First-principles data

compound & system & theory & remark & result \\
\hline
gaseous Co(NH2)(iPr-amd)⁻ & triplet, anion of: amido(N,N'-diisopropylacetamidinato)cobalt & ωB97X-D3(BJ) & - & net Hirshfeld charge on the Co atom -0.01 e; Hirshfeld partial charge on the amido ligand -0.41 e; Hirshfeld charge of the N,N'-diisopropylacetamidinate ligand -0.58 e; Hirshfeld spin population on the Co atom 1.93; amido ligand spin population (Hirshfeld) 0.04; Hirshfeld spin population on the N,N'-diisopropylacetamidinato ligand 0.03 \\
gaseous CoCp(CO)(NCMe) & name: (acetonitrile)(carbonyl)(cyclopentadienyl)cobalt & ωB97X-D3(BJ) & a ground state's spin is unsure & net Hirshfeld charge on the Co atom -0.01 e; Hirshfeld partial charge on the cyclopentadienyl (Cp) ligand -0.08 e; carbonyl ligand Hirshfeld charge q(CO) -0.09 e; Hirshfeld charge on the acetonitrile ligand 0.18 e \\